## bond-cleaving attack of HF, accompanied by H3PO4, on the Si–N bond of the Si3N4 cluster model Si(NH2)3-N(SiH3)2 in water, 3 extra explicit H2O, [preassociated etchant] = 1 M, associative mechanism
ωB97M-V/C-PCM//B3LYP-D4 results
remark: this method missed its lab check
Gibbs energy of the eighth transition state relative to the separated reactants (Si-F forms, 25 °C): -22.6 kJ/mol
Gibbs energy of the eighth intermediate relative to the separated reactants (adduct, 25 °C): -118.4 kJ/mol
Gibbs energy of the ninth transition state relative to the separated reactants (H transfer, 25 °C): -57.0 kJ/mol
Gibbs energy of the ninth intermediate relative to the separated reactants (adduct, 25 °C): -58.7 kJ/mol
Gibbs energy of the tenth transition state relative to the separated reactants (Si-N breaks, 25 °C): -45.7 kJ/mol